crystal & symmetry & case & method & electron affinity (EA) [eV] \\
\hline
Ga2Al3P5 & Cm & (010) surface, 3.9 Å film & HSE06@PBE & 3.5 \\
ZnMg2Cl6 & C2/m & two-dimensional crystal, 2-layer slab & r2SCAN+D3(BJ) & 2.7 \\